First-principles data

We ran DFT (LDA) on indium-doped wurtzite Ga0.75Sc0.25N (12.5% of cation sites) (zero stress, single Ga30Sc12In6N48 SQS, monodomain state) (remark: not checked against measurements) and found that its elastic tensor component C11 is 285 GPa, its elastic tensor component C12 is 142 GPa, its elastic tensor component C13 is 123 GPa, its elastic tensor component C33 is 253 GPa and its elastic tensor component C44 is 73 GPa. When wurtzite AlN with 8.33% Ca and 8.33% Si on the cation sublattice ((0001) film, biaxial strain ε = +3%, one Al40Ca4Si4N48 quasirandom cell, no domain walls) is calculated with DFT-r2SCAN (remark: not checked against measurements), the elastic tensor component C11 is 304 GPa, the elastic tensor component C12 is 94 GPa, the elastic tensor component C13 is 105 GPa, the elastic tensor component C33 is 262 GPa and the elastic tensor component C44 is 116 GPa. When lanthanum-doped wurtzite Al0.67Sc0.33N (8.33% of cation sites) ((0001) film, biaxial strain ε = -3%, one Al28Sc16La4N48 quasirandom cell, no domain walls) is calculated with DFT (LDA) (remark: not checked against measurements), the elastic tensor component C11 is 261 GPa, the elastic tensor component C12 is 151 GPa, the elastic tensor component C13 is 125 GPa, the elastic tensor component C33 is 249 GPa and the elastic tensor component C44 is 58 GPa. When wurtzite Al0.75Sc0.25N with B on 8.33% of the cation sites (stress-free, one quasi-random Al32Sc12B4N48 cell, single domain) is calculated with r2SCAN+rVV10 (remark: not checked against measurements), the elastic tensor component C11 is 304 GPa, the elastic tensor component C12 is 140 GPa, the elastic tensor component C13 is 123 GPa, the elastic tensor component C33 is 244 GPa and the elastic tensor component C44 is 101 GPa. When carbon-doped ZrO2 in the polar Pca2_1 phase, C on 3.12% of cation sites (no applied stress, random alloy modelled by one Zr31CO64 SQS, single-domain, axis convention: 1 the longest axis, 3 parallel to P on the fluorite-referenced branch) is calculated with DFT-r2SCAN (remark: not checked against measurements), the elastic tensor component C11 is 334 GPa, the elastic tensor component C22 is 365 GPa, the elastic tensor component C33 is 371 GPa, the elastic tensor component C23 is 123 GPa, the elastic tensor component C13 is 102 GPa and the elastic tensor component C12 is 126 GPa. When lutetium-doped wurtzite Ga0.75Sc0.25N (12.5% of cation sites) (zero stress, single Ga30Sc12Lu6N48 SQS, monodomain state) is calculated with DFT-PBEsol (remark: not checked against measurements), the elastic tensor component C11 is 256 GPa, the elastic tensor component C12 is 138 GPa, the elastic tensor component C13 is 120 GPa, the elastic tensor component C33 is 186 GPa and the elastic tensor component C44 is 73 GPa. When wurtzite AlN with Be on 12.5% of the cation sites and Sn on 12.5% of the cation sites (stress-free, one quasi-random Al36Be6Sn6N48 cell, single domain) is calculated with DFT-r2SCAN (remark: not checked against measurements), the elastic tensor component C11 is 368 GPa, the elastic tensor component C12 is 128 GPa, the elastic tensor component C13 is 105 GPa, the elastic tensor component C33 is 342 GPa and the elastic tensor component C44 is 109 GPa. We ran DFT-PBEsol on boron-doped wurtzite AlN (4.17% of cation sites) ((0001) film, biaxial strain ε = +2%, one Al46B2N48 quasirandom cell, no domain walls) (remark: not checked against measurements) and found that its elastic tensor component C11 is 349 GPa, its elastic tensor component C12 is 110 GPa, its elastic tensor component C13 is 107 GPa, its elastic tensor component C33 is 304 GPa and its elastic tensor component C44 is 120 GPa. We ran r2SCAN+rVV10 on yttrium-doped wurtzite GaN (25% of cation sites) (zero stress, single Ga36Y12N48 SQS, monodomain state) (remark: not checked against measurements) and found that its elastic tensor component C11 is 260 GPa, its elastic tensor component C12 is 132 GPa, its elastic tensor component C13 is 116 GPa, its elastic tensor component C33 is 248 GPa and its elastic tensor component C44 is 69 GPa. We ran DFT (LDA) on wurtzite AlN with 12.5% Li and 25% Si on the cation sublattice (zero stress, single Al30Si12Li6N48 SQS, monodomain state) (remark: not checked against measurements) and found that its elastic tensor component C11 is 358 GPa, its elastic tensor component C12 is 124 GPa, its elastic tensor component C13 is 104 GPa, its elastic tensor component C33 is 336 GPa and its elastic tensor component C44 is 109 GPa. We ran DFT-HSE06 on polar orthorhombic (Pca21) ZrO2 with Y on 12.5% of the cation sites and Mo on 6.25% of the cation sites (no applied stress, random alloy modelled by one Zr26Y4Mo2O64 SQS, single-domain, axis convention: 1 the longest axis, 3 parallel to P on the fluorite-referenced branch) (remark: not checked against measurements) and found that its elastic tensor component C11 is 213 GPa, its elastic tensor component C22 is 328 GPa, its elastic tensor component C33 is 334 GPa, its elastic tensor component C23 is 96 GPa, its elastic tensor component C13 is 47 GPa and its elastic tensor component C12 is 72 GPa. When polar orthorhombic (Pca21) ZrO2 with Mg on 3.12% of the cation sites and compensating vacancies on 1.56% of the O sites ((111) film at -2% biaxial strain, one quasi-random Zr31MgO63 cell, single domain, axis 1 the long one and 3 along the polarization as counted from fluorite) is calculated with r2SCAN+rVV10 (remark: not checked against measurements), the elastic tensor component C11 is 404 GPa, the elastic tensor component C22 is 389 GPa, the elastic tensor component C33 is 372 GPa, the elastic tensor component C23 is 131 GPa, the elastic tensor component C13 is 129 GPa and the elastic tensor component C12 is 168 GPa.